Computed values

1. Fe3Al (Fm-3m), Mo substituting for Al, 1 in 8: SCAN+rVV10 (remark: doubtful: it includes the strain energy of another functional's geometry) ΔE_sub 1.04 eV